DFT results

Within r2SCAN+rVV10, Sr6In2NF [Fm-3m, no. 225] is found to have a mean Bader charge (Sr) of 1.28 e, a mean Bader charge (In) of -2.35 e, a mean Bader charge (N) of -2.02 e and a mean Bader charge (F) of -0.93 e.

SrCrTeO6 [P-31c, no. 163] was studied in r2SCAN, where its mean Bader charge (Sr) equals 1.72 e, its mean Bader charge (Cr) equals 2.07 e, its mean Bader charge (Te) equals 3.40 e and its mean Bader charge (O) equals -1.20 e.

Within r2SCAN+U, CsCaPuBr6 [P-31c] is found to have a mean Bader charge (Cs) of 0.89 e, a mean Bader charge (Ca) of 1.57 e, a mean Bader charge (Pu) of 1.96 e and a mean Bader charge (Br) of -0.74 e.

Ni9GeAs2 [P4/mmm, no. 123] was studied in r2SCAN, where its mean Bader charge (Ni) equals 0.01 e, its mean Bader charge (Ge) equals 0.20 e and its mean Bader charge (As) equals -0.16 e.

Within r2SCAN+rVV10, Rb2Pa2UTe6 [C2/m] is found to have a mean Bader charge (Rb) of 0.79 e, a mean Bader charge (Pa) of 1.81 e, a mean Bader charge (U) of 1.67 e and a mean Bader charge (Te) of -1.15 e.

Within r2SCAN+rVV10, RbK3Tl4Cl8 [R-3m, no. 166] is found to have a mean Bader charge (Rb) of 0.84 e, a mean Bader charge (K) of 0.85 e, a mean Bader charge (Tl) of 0.73 e and a mean Bader charge (Cl) of -0.79 e.

SrPd2Sn2 [P2_1/m, no. 11] was studied in r2SCAN, where its mean Bader charge (Sr) equals 1.43 e, its mean Bader charge (Pd) equals -0.88 e and its mean Bader charge (Sn) equals 0.17 e.

Within r2SCAN, Ca8PtSn2 [C2/m, no. 12] is found to have a mean Bader charge (Ca) of 1.20 e, a mean Bader charge (Pt) of -4.01 e and a mean Bader charge (Sn) of -2.79 e.

Within r2SCAN, SrIrGa4 [Cmcm, no. 63] is found to have a mean Bader charge (Sr) of 1.32 e, a mean Bader charge (Ir) of -1.48 e and a mean Bader charge (Ga) of 0.04 e.

SmMo6S8 [R-3] was studied in r2SCAN, where its mean Bader charge (Sm) equals 2.00 e, its mean Bader charge (Mo) equals 0.98 e and its mean Bader charge (S) equals -0.99 e.

Sn6GeF16 [C2/c] was studied in r2SCAN+rVV10, where its mean Bader charge (Sn) equals 1.63 e, its mean Bader charge (Ge) equals 2.80 e and its mean Bader charge (F) equals -0.79 e.

Ti3Fe2Ru [P4/mmm, no. 123] was studied in r2SCAN, where its mean Bader charge (Ti) equals 1.32 e, its mean Bader charge (Fe) equals -1.23 e and its mean Bader charge (Ru) equals -1.49 e.